DFT results

a-SiO2 (4.1 OH/nm²), reaction Ru(acac)2(CO)2 → Ru(acac)2(CO)* + CO (Ru(acac)2(CO)2 = bis(acetylacetonato)dicarbonylruthenium) at a full inhibitor layer of bis(dimethylamino)dimethylsilane (bound by SiMe2(NMe2)2 + H* → SiC4H12N* + C2H7N; 2.1 per nm²), less one molecule per cell,, 1.45 nm² periodic slab, gas held at 10 Pa by transition-state theory on r2SCAN+rVV10 (remark: not checked against measurements; an unconfirmed saddle; one patch of a glass that a learned potential made; the reference layer relaxed to a lower form; the slab has a lower form; with estimated vibrations) => log₁₀ of the net reaction rate per surface site (s⁻¹) at 150 °C, side reactions ignored -21.0, log₁₀ of the net reaction rate per surface site (s⁻¹) at 250 °C, side reactions ignored -17.7, log₁₀ of the net reaction rate per surface site (s⁻¹) at 350 °C, side reactions ignored -15.5